Ba3Al2P4O16 (space group P-1)
functional: r2SCAN meta-GGA
⟨q_Bader⟩(Ba): 1.70 e
⟨q_Bader⟩(Al): 2.61 e
⟨q_Bader⟩(P): 3.88 e
⟨q_Bader⟩(O): -1.61 e

SnCuZr (space group P63/mmc)
functional: r2SCAN meta-GGA
⟨q_Bader⟩(Zr): 1.30 e
⟨q_Bader⟩(Cu): -0.53 e
⟨q_Bader⟩(Sn): -0.77 e

Rb3ScU2S6 (space group C2/m)
functional: r²SCAN+rVV10
⟨q_Bader⟩(Rb): 0.79 e
⟨q_Bader⟩(Sc): 1.86 e
⟨q_Bader⟩(U): 1.94 e
⟨q_Bader⟩(S): -1.35 e

InCu3Pd4 (space group I4/mmm)
functional: r2SCAN meta-GGA
⟨q_Bader⟩(Pd): -0.36 e
⟨q_Bader⟩(Cu): 0.21 e
⟨q_Bader⟩(In): 0.78 e